DFT results

| Crystal | System | Theory | Remark | log10 of the net rate per site in s⁻¹ at 150 °C, ignoring competing reactions | log10 of the net rate per site in s⁻¹ at 250 °C, ignoring competing reactions | log10 of the net rate per site in s⁻¹ at 350 °C, ignoring competing reactions |
|---|---|---|---|---|---|---|
| a-HfO2 (6.7 OH/nm²) | reaction O-H* + HfCl4 → O-HfCl3* + HCl at a full inhibitor layer of 1,3-dimethylimidazol-2-ylidene (bound by IMe + H* → C5H9N2*; 0.8 per nm²), at a gas pressure of 10 Pa, in a 1.19 nm² simulation cell | transition-state theory on ωB97M-V//r²SCAN+rVV10 | not checked against measurements; from a constrained structure, not a true saddle; one patch of a glass that a learned potential made; the products lie above the transition state; with estimated vibrations | -6.8 | -2.7 | -0.1 |